Simulation summary

- Ca2Pt2Sn (010) in C2/c: r²SCAN+rVV10 E_surf 1.14 J/m2
- AuScW2O8 in P2/c, (111) surface: r2SCAN meta-GGA E_surf 0.44 J/m2
- Hf6ZrTi (11-21) in P-6m2: r2SCAN meta-GGA E_surf 2.12 J/m2
- Sr3Al2O6 in R-3, (0001) surface: r²SCAN+rVV10 E_surf 1.26 J/m2
- KCd4As3 (10-17) in R-3m: r2SCAN meta-GGA (remark: perhaps lowered by a distortion) E_surf 0.43 J/m2
- RuIr5 in Cmmm, (151) surface: r2SCAN meta-GGA E_surf 2.94 J/m2
- ThHf2N4 (001) in Cmcm: r2SCAN meta-GGA E_surf 1.69 J/m2
- NdPt2Zn9 in I41/amd, (310) surface: r2SCAN meta-GGA E_surf 1.25 J/m2
- CaLa2B2N4 in Immm, (110) surface: r²SCAN+rVV10 E_surf 0.82 J/m2
- delta-tungsten carbide (20-21): r2SCAN meta-GGA E_surf 3.92 J/m2 [experiment: WC (P-6m2): mean surface energy = 2.8 J/m²]
- CaPt4Ga2 (111) in P42/mnm: DFT (PBEsol) E_surf 1.53 J/m2
- Sr2FeTaO6 (11-3) in P21/c: r2SCAN meta-GGA E_surf 1.27 J/m2
- BaCa3Ti8F40 (120) in Cm: r2SCAN meta-GGA E_surf 0.22 J/m2
- strontium zirconate (010) in Pnma: r2SCAN meta-GGA E_surf 1.25 J/m2
- Y5Ge3 (0001) in P63/mcm: r²SCAN+rVV10 E_surf 1.35 J/m2
- hexavanadium tridecaoxide (001) in Cm: r²SCAN+U E_surf 0.44 J/m2
- Cu2HgSnTe2S2 in Fmm2, (012) surface: r²SCAN+rVV10 E_surf 0.42 J/m2
- HfZrSb (101) in Pnma: r2SCAN meta-GGA E_surf 1.40 J/m2
- Fe5Ni2ZnSb16 (001) in P2/m: r2SCAN meta-GGA E_surf 0.68 J/m2
- Fe3AlSi2 (102) in P4/mmm, NSP calculation: DFT (PBEsol) E_surf 2.81 J/m2
- VS2Cl2 (010) in P-1: r²SCAN+D4 E_surf 0.20 J/m2
- K4P3 in Cmcm, (001) surface: r2SCAN meta-GGA (remark: may be polar) E_surf 0.29 J/m2
- Y2Ru2Al (112) in Immm: r2SCAN meta-GGA E_surf 1.42 J/m2
- Ga3AlP4 (311) in P-43m: r²SCAN+rVV10 E_surf 1.34 J/m2
- ScAg2Cd in Fm-3m, (211) surface: r2SCAN meta-GGA E_surf 1.25 J/m2
- NaSrFeF6 (112) in P212121: r²SCAN+U E_surf 0.54 J/m2
- LaAu2In3 (100) in C2/m: r2SCAN meta-GGA E_surf 0.74 J/m2
- CsCl-type cobalt monosilicide (211) in Pm-3m: r2SCAN meta-GGA E_surf 1.28 J/m2
- Y6InSi2 (110) in Immm: r2SCAN meta-GGA E_surf 1.15 J/m2
- Ba2DySbO6 in Fm-3m, (210) surface: r2SCAN meta-GGA E_surf 1.37 J/m2
- LaNi4Si (130) in Cmmm, NSP calculation: r2SCAN meta-GGA E_surf 1.74 J/m2
- La3Si (100) in P42/n: DFT (PBEsol) E_surf 0.94 J/m2